Computed values

HSE06 ΔSCF on r2SCAN+rVV10 geometries predicts that a Cu atom (in C5HCuF6O2; bonded to 2 O, and to O of the surface) of the adsorbed product of the step O-H* + Cu(hfac)2 → O-Cu(hfac)* + Hhfac on α-cristobalite SiO2(101) slab with single (Q3) silanols at a coverage of 4.9 nm⁻² (coverage = 0.61/nm2) (remark: not checked against measurements; the product may have lower forms; less sure, as electrons probably drifted into a level that the hole pulls down; about the mean of a spin-split line; functionals disagree widely; less sure for a transition metal in a compound) has a core-level Cu 2p3/2 binding-energy shift (relative to Cu bonded to 2 O and 2 C in gaseous Cu(hfac)(vtms)) of 0.75 eV.
HSE06 predicts that the Sb(Ga) defect in gallium(III) antimonide-I (net magnetization 1 μB (q = +1), 0 μB (q = 0)) has a configuration coordinate displacement ΔQ for the +1/0 transition of 2.16 amu^½ Å and a peak atomic displacement for the +1/0 charge-state pair of 0.07 angstrom.
r2SCAN+rVV10 with HSE06 band edges gives the In(Ge) defect in triclinic ordered GeSe0.25S0.75 (P-1) (chemically ordered alloy, 2i site, 3 S neighbors, mean bond length 2.44 Å) (remark: this method missed its lab check) a transition level ε(0/−1) measured from the VBM of 0.61 eV and a transition level ε(0/−1) measured down from the CBM of 1.01 eV.
optB88-vdW//rev-vdW-DF2 gives CH3 adsorbed on Al/Ni-terminated NiAl(110) precovered with 5.3 Al(CH3) per nm² (0.94 nm² cell) (remark: the same calculation in rev-vdW-DF2 missed its lab check on clean surfaces) a chemisorption or physisorption energy (negative if bound) of -1.62 eV and a change in adsorption energy relative to the clean surface (positive = weaker binding) of -0.03 eV.